According to r²SCAN, HoIrSn (space group P-62m) has a ħω_p (intraband, unscreened) of 3.54 eV, a minimum principal-axis bare plasma energy ħω_p,min of 2.90 eV, a lowest bulk plasmon energy of 16.14 eV, a total solar absorptance of an opaque surface of 50 %, a fraction of daylight transmitted by a 10-nm-thick film of 29 % and a width of the hyperbolic region of 0.00 eV.